Computed values

| Formula | Space group | System | Theory | Remark | Result |
|---|---|---|---|---|---|
| CdNaO<sub>2</sub>Rb | No. 15 | - | BEEF-vdW | - | computed min. direct gap 1.401 eV |
| CNbRuZr | No. 187 | substitutional Ta impurity at the Nb site (Ta<sub>Nb</sub>), 1 of 8 replaced | DFT-r2SCAN | - | energy of substitution -0.18 eV |
| KCo2Se2 | I4/mmm | - | MACE-MPA-0 (machine-learned potential) | - | elastic tensor component C<sub>44</sub> 13.85 GPa; ν<sub>H</sub> 0.289; longitudinal wave speed c<sub>L</sub> in a polycrystal 3.474 km s⁻¹; polycrystalline transverse sound velocity 1.892 km s⁻¹; Debye temperature Θ<sub>D</sub> from the average sound velocity 229.8 K |
| AgCu<sub>3</sub>Hg<sub>2</sub>S<sub>4</sub>Se<sub>4</sub>Sn<sub>2</sub> | No. 1 | - | GAM | - | average volume per atom 26.1 Å³/atom |
| MgRhZr | No. 129 | - | DFT-PBEsol | - | frequency of the lowest Γ-point optical mode (negative values denote imaginary frequencies) 91.95 cm^-1 |
| La4Ag3Cu | P4/mmm | (110) surface, 10.5 Å film | DFT-r2SCAN | doubtful | near-Fermi-level density of states (DOS, window half-width ≈ 0.2 eV) 0.905 states/eV per atom |
| F<sub>8</sub>GaIn<sub>5</sub> | No. 82 | neutral Ga on the In site (Ga<sub>In</sub>) (8-fold site), 28-atom host supercell | DD-r2SCANH | - | computed widest gap in the density of states around E<sub>F</sub> 3.853 eV; computed gap between the highest occupied and lowest unoccupied levels 3.853 eV |
| BiSb<sub>3</sub>Se<sub>4</sub>Te<sub>2</sub> | No. 8 | substitutional S impurity at the Se site (S<sub>Se</sub>) (site 2 of 4), 1 of 12 replaced | PET-OMat-S+D3(BJ) (machine-learned potential) | - | energy of substitution -0.02 eV |